At the transition-state theory on optB88-vdW//r2SCAN+rVV10 level, the reaction O-H* + Hf(MeCp)2Me(OMe) → O-Hf(MeCp)2Me* + MeOH (Hf(MeCp)2Me(OMe) = methoxo(methyl)bis(methylcyclopentadienyl)hafnium) at a full inhibitor layer of ethanol (bound by EtOH + OH* → C2H5O* + H2O; 5.9 per nm²) on amorphous HfO2 with 6.7 OH per nm² (1.19 nm² cell, gas at 10 Pa) (remark: not checked against measurements; a surface atom is drawn up, over an unknown barrier; an unconfirmed saddle; one patch of a glass that a learned potential made; the separated products may be too high; with estimated vibrations) shows a log10 of the net rate per site in s⁻¹ at 150 °C, ignoring competing reactions of -25.4, a log10 of the net rate per site in s⁻¹ at 250 °C, ignoring competing reactions of -21.3 and a log10 of the net rate per site in s⁻¹ at 350 °C, ignoring competing reactions of -18.5.
At the transition-state theory on rev-vdW-DF2//r2SCAN+rVV10 level, the reaction [C2F3O2]* + HfCp(NMe2)3 → NMe2* + [C2F3O2]Hf(C5H5)(NMe2)2 (HfCp(NMe2)3 = (cyclopentadienyl)tris(dimethylamido)hafnium) at a full inhibitor layer of CF3COOH (bound by CF3COOH + OH* → C2O2F3* + H2O; 3.4 per nm²), less one molecule per cell, on OH-terminated amorphous SiO2 (4.1 OH nm⁻²) (1.45 nm² cell, gas at 10 Pa) (remark: not checked against measurements; one patch of a glass that a learned potential made; the slab has a lower form; with estimated vibrations) shows a log10 of the net rate per site in s⁻¹ at 150 °C, ignoring competing reactions of -16.1, a log10 of the net rate per site in s⁻¹ at 250 °C, ignoring competing reactions of -13.7 and a log10 of the net rate per site in s⁻¹ at 350 °C, ignoring competing reactions of -12.1.